ordered Mg0.25Zn0.75O(11-20) [P3m1], 8.2 Å film
functional: r2SCAN+rVV10
valence band maximum below the vacuum level: 5.94 eV